Calculated properties

Zn3SbI3 [Pm, monoclinic]
functional: r2SCAN+D3(BJ)-ATM
calculated Eg (direct): 1.500 eV

Be3HgTe4 [P-43m, cubic], +1.5% biaxial strain in the (110) plane
functional: HSE06 hybrid DFT
calculated Eg (direct): 1.686 eV